DFT results

compound, symmetry, system, functional, remark, result, observed
AuAgCs6S2, "P-6m2, hexagonal", -, DFT-PBEsol, -, "average ε_∞ 4.139; n_avg (long-wavelength limit, mean over directions) 2.034", -
SnZnCu2S4, "Ama2, orthorhombic", "uniaxially strained by +2.4% along [100], zero transverse strain", DFT-r2SCAN, -, density of states within about 0.4 eV of the Fermi energy 0.295 states/eV per atom; elastic strain energy 3.275 meV per atom; axial stress under uniaxial loading (tensile positive) 2.190 GPa, -
Cd2Hg2S2TeSe, "P4/mmm, tetragonal", -, PET-MAD-S 1.6 (machine-learned potential), without LO-TO splitting, maximum zone-center phonon frequency (no LO-TO splitting) 193 cm-1, -
Ge2Bi2Te5, -, sheet, TASK, -, EA 3.8 eV, -
PtRhNiAl3, P4mm, -, HISS, -, density of states within about 0.4 eV of the Fermi energy 0.244 states/eV per atom, -
CdFeRh4Al2, P4/mmm, -, MACE-MPA-0 (machine-learned potential), -, B_0 185 GPa, -
Ag2Y3La, "P4/mmm, tetragonal", "uniaxially strained by +3.6% along [110], zero transverse strain", r²SCAN+SOC, -, density of states within about 0.2 eV of the Fermi energy 1.073 states/eV per atom; elastic strain energy 8.772 meV per atom; axial stress under uniaxial loading (tensile positive) 2.670 GPa, -
GaPdSr, "P-62m, hexagonal", -, DFT-PBEsol, without LO-TO splitting, maximum zone-center phonon frequency (no LO-TO splitting) 168 cm-1, -
MoCrP8, "C2, monoclinic", -, DFT-r2SCAN, -, theoretical density 4.203 g/cm³; average distance from each atom to its closest neighbor 2.228 Å; lattice constant a 5.262 Å; unit-cell parameter b 10.96 Å; length of lattice vector c 5.801 Å; interaxial angle β in the conventional cell 110.7 degrees, -
Sc2S2Se, "R3m, rhombohedral", -, r²SCAN+D3(BJ), -, formation enthalpy -2.1 eV atom⁻¹, -
C7H6N2, "P2_1, monoclinic", 1.5 GPa, DFT-r2SCAN, doubtful, electron effective mass 2.82 m_e, -
NbO, Pm-3m, +1.5% uniaxial strain along [111], DFT-r2SCAN, -, lattice constant a 4.226 Å; theoretical density 7.190 g/cm³; average distance from each atom to its closest neighbor 2.113 Å; smallest first-neighbour distance of oxygen 2.113 Å; first-shell O bond distance (max.) 2.113 Å; average transverse strain -0.444 %, "unstrained NbO (Pm-3m): a = 4.21 Å (X-ray diffraction), density = 7.3 g/cm³ (X-ray)"
CoNi2Ag3In6, Pm, -, DFT-HSE06, -, density of states within about 0.4 eV of the Fermi energy 0.271 states/eV per atom, -
BiCuO2, "Pma2, orthorhombic", -, rev-vdW-DF2, without LO-TO splitting, maximum zone-center phonon frequency (no LO-TO splitting) 512 cm-1, -
ZrCo5NiGe6, Cmm2, -1% biaxial strain in the (010) plane, DFT-PBEsol, -, volume per atom 13 Å^3/atom, -
Ir8Ag, I4/mmm, -, DFT-PBEsol, -, volume per atom 14 Å^3/atom, -